Simulation summary

## bare Ir(111) substrate, ordered monolayer of the thiol C6HF5S (R-SH → RS* + ½ H2, R = pentafluorophenyl)
rev-vdW-DF2 results
remark: not checked against measurements; a thicker slab probably binds a little more strongly; a small difference, which magnifies errors; at one density or more, a ring has leant over, and binds through its carbons
reaction energy per added molecule (on going from 2.62 to 3.14 per nm², negative if favourable): -0.9 eV
reaction energy per added molecule (on going from 3.14 to 3.93 per nm², negative if favourable): -0.7 eV

## bare (110)-oriented NiAl surface, ordered monolayer of the carboxylic acid C12H24O3 (R-COOH → RCOO* + ½ H2, R = 11-hydroxyundecyl)
BEEF-vdW on rev-vdW-DF2 geometries results
remark: not checked against measurements; a small difference, which magnifies errors
reaction energy per added molecule (on going from 3.46 to 4.33 per nm², negative if favourable): -2.3 eV

## bare (10-10)-oriented GaN surface, ordered monolayer of the carboxylic acid C8H8O2 (R-COOH → RCOO* + H*, R = benzyl, H* on a surface anion)
BEEF-vdW on rev-vdW-DF2 geometries results
remark: not checked against measurements; a small difference, which magnifies errors
reaction energy per added molecule (on going from 2.43 to 3.04 per nm², negative if favourable): -3.9 eV
reaction energy per added molecule (on going from 3.04 to 4.06 per nm², negative if favourable): -2.0 eV

## bare W(110) substrate, ordered monolayer of the thiol C11H25NS (R-SH → RS* + ½ H2, R = 11-aminoundecyl)
BEEF-vdW on rev-vdW-DF2 geometries results
remark: not checked against measurements; a small difference, which magnifies errors
reaction energy per added molecule (on going from 3.54 to 4.04 per nm², negative if favourable): -1.7 eV
reaction energy per added molecule (on going from 4.04 to 4.72 per nm², negative if favourable): -2.8 eV

## adsorbate-free rutile-type TiO2(110), ordered monolayer of C6H6O (R-OH → RO* + H*, R = phenyl, H* on a surface anion)
r2SCAN+rVV10 on rev-vdW-DF2 geometries results
remark: not checked against measurements; sensitive to the slab's thickness; a small difference, which magnifies errors
reaction energy per added molecule (on going from 2.61 to 3.49 per nm², negative if favourable): -1.3 eV

## bare (100)-oriented MgO surface, ordered monolayer of the phosphonic acid C12H27O3P (R-PO(OH)2 → RPO3H* + H*, R = dodecyl, H* on a surface anion)
r2SCAN+rVV10 on rev-vdW-DF2 geometries results
remark: not checked against measurements; a small difference, which magnifies errors
reaction energy per added molecule (on going from 3.25 to 3.79 per nm², negative if favourable): -4.1 eV

## bare tetragonal SrTiO3(001), TiO2-ended, ordered monolayer of the sulfonic acid C4H10O3S (R-SO3H → RSO3* + H*, R = butyl, H* on a surface anion)
BEEF-vdW on rev-vdW-DF2 geometries results
remark: not checked against measurements; a small difference, which magnifies errors
reaction energy per added molecule (on going from 2.20 to 3.30 per nm², negative if favourable): -2.6 eV
reaction energy per added molecule (on going from 3.30 to 4.95 per nm², negative if favourable): -0.2 eV

## bare Au(111) substrate, ordered monolayer of the alkyne C12H5F17 (R-C≡CH → RCC* + ½ H2, R = 1H,1H,2H,2H-perfluorodecyl)
r2SCAN+rVV10 on rev-vdW-DF2 geometries results
remark: not checked against measurements; without the herringbone reconstruction; a small difference, which magnifies errors
reaction energy per added molecule (on going from 2.29 to 2.75 per nm², negative if favourable): -0.7 eV
reaction energy per added molecule (on going from 2.75 to 3.43 per nm², negative if favourable): -1.1 eV

## bare Al(111) substrate, ordered monolayer of the thiol C6H5F9S (R-SH → RS* + ½ H2, R = 1H,1H,2H,2H-perfluorohexyl)
rev-vdW-DF2 results
remark: not checked against measurements; a thicker slab binds a little more weakly; a small difference, which magnifies errors
reaction energy per added molecule (on going from 2.42 to 2.90 per nm², negative if favourable): -1.9 eV
reaction energy per added molecule (on going from 2.90 to 3.63 per nm², negative if favourable): -1.9 eV

## bare Pt(111) substrate, ordered monolayer of the carboxylic acid C19H38O2 (R-COOH → RCOO* + ½ H2, R = octadecyl)
rev-vdW-DF2 results
remark: not checked against measurements; a small difference, which magnifies errors
reaction energy per added molecule (on going from 3.75 to 4.28 per nm², negative if favourable): -2.2 eV
reaction energy per added molecule (on going from 4.28 to 5.00 per nm², negative if favourable): -1.1 eV

## uncovered β-Ga2O3 (010) surface, ordered monolayer of the alcohol C12H26O (R-OH → RO* + H*, R = dodecyl, H* on a surface anion)
BEEF-vdW on rev-vdW-DF2 geometries results
remark: not checked against measurements; the uncoated surface has a lower, rebuilt form; a small difference, which magnifies errors; at one density or more, includes a rearrangement of the surface
reaction energy per added molecule (on going from 1.46 to 2.91 per nm², negative if favourable): -1.7 eV

## bare Ta(110), ordered monolayer of the carboxylic acid C19H38O2 (R-COOH → RCOO* + ½ H2, R = octadecyl)
BEEF-vdW on rev-vdW-DF2 geometries results
remark: not checked against measurements; a small difference, which magnifies errors; at one density or more, a carboxylate has bent over, and binds through its carbon too
reaction energy per added molecule (on going from 3.72 to 4.35 per nm², negative if favourable): -3.8 eV
reaction energy per added molecule (on going from 4.35 to 5.21 per nm², negative if favourable): -1.3 eV